Calculated properties

According to r2SCAN, Ir (Fm-3m) (under a constant hydrostatic tension of 2 GPa, in shear on (111) along [11-2], other stresses relaxed, stress and strain counted from the hydrostatic state) has a minimum eigenvalue of the acoustic tensor at 7% shear strain of 145.4 GPa and a minimum eigenvalue of the acoustic tensor at 10.5% shear strain of 94.4 GPa.